InGaAlAs3 (space group Imm2)
functional: PET-OMAD-S (machine-learned potential)
formation energy: -0.30 eV/atom

monoclinic PbZn$_{3}$Se$_{2}$Te$_{2}$ (space group Pm)
functional: MACE-MPA-0 (machine-learned potential)
formation energy: -0.47 eV/atom

monoclinic Co$_{2}$NiSi$_{6}$ (cobalt nickel silicide) (space group C2/c)
functional: MACE-MPA-0 (machine-learned potential)
formation energy: -0.47 eV/atom

rock salt GeSe
functional: GGA-PBEsol
formation energy: -0.25 eV/atom
expt.: GeSe (Pnma): formation enthalpy = -50.3 kJ/mol (298.15 K, fluorine combustion calorimetry)

monoclinic Rh$_{2}$AgCu$_{3}$ intermetallic (space group Pm)
functional: GGA-PBEsol
formation energy: 0.10 eV/atom

Zr3GeO8 (space group Pmm2)
functional: revPBE
remark: doubtful: it includes the strain energy of another functional's geometry
formation energy: -2.71 eV/atom

NaLaHf2O6 (space group P4/mmm)
functional: r2SCAN meta-GGA
remark: doubtful: it includes the strain energy of another functional's geometry
formation energy: -3.48 eV/atom

orthorhombic NaLaTi$_{2}$O$_{6}$ (sodium lanthanum titanium oxide) (space group Amm2)
functional: SevenNet-0 (machine-learned potential)
formation energy: -3.08 eV/atom

cubic ordered Ca$_{0.5}$Sr$_{0.5}$SnO$_{3}$ (space group Fm$\bar{3}$m)
functional: GGA-PBEsol
formation energy: -2.21 eV/atom

monoclinic ordered NiGe$_{0.25}$Si$_{0.75}$ (space group Pm)
functional: PET-OMat-S (machine-learned potential)
formation energy: -0.42 eV/atom

ZrTaGe2 (space group No. 71)
functional: GGA-PBE
formation energy: -0.34 eV/atom

rhombohedral Mn$_{2}$Co$_{4}$GaSn intermetallic (space group R$\bar{3}$m)
functional: GGA-PBEsol
formation energy: -0.16 eV/atom

rhombohedral Nb$_{5}$CN$_{4}$ (space group R$\bar{3}$m)
functional: DFT-LDA
formation energy: -1.44 eV/atom

hexagonal CaAl$_{2}$ intermetallic (space group P6/mmm), P6/mmm starting geometry
functional: rSCAN
remark: doubtful: it includes the strain energy of another functional's geometry
formation energy: -0.31 eV/atom
expt.: CaAl2 (Fd-3m): formation enthalpy = -100 kJ/mol

HgZnS2 (space group P63mc)
functional: DFT-LDA
remark: doubtful: it includes the strain energy of another functional's geometry
formation energy: -0.52 eV/atom

AuScO2 (space group P4/mmm)
functional: r2SCAN meta-GGA
remark: doubtful: it includes the strain energy of another functional's geometry
formation energy: -1.51 eV/atom

trigonal NbSi$_{3}$C$_{4}$ (space group P3m1)
functional: GGA-PBE
formation energy: -0.10 eV/atom

BiAlO3 (space group P63/mmc)
functional: GGA-PBE
formation energy: -1.90 eV/atom

orthorhombic Ba$_{2}$AlVO$_{6}$ (barium aluminum vanadium oxide) (space group Pmm2)
functional: GGA-PBEsol
formation energy: -2.85 eV/atom

orthorhombic TiGeSi (space group F222)
functional: r2SCAN+rVV10
formation energy: -0.48 eV/atom

monoclinic TiPtSe$_{4}$ (titanium platinum selenide) (space group P2/m)
functional: r2SCAN+D3(BJ)
formation energy: -0.80 eV/atom

orthorhombic ordered SnS$_{0.5}$Se$_{0.5}$ (space group Pmc2$_{1}$)
functional: r2SCAN+rVV10
remark: doubtful: it includes the strain energy of another functional's geometry
formation energy: -0.52 eV/atom

Mg4OSe3 (space group R3m)
functional: GGA-PBE
formation energy: -1.39 eV/atom

Ti3AlN (space group Pm-3m)
functional: GGA-PBEsol
formation energy: -1.06 eV/atom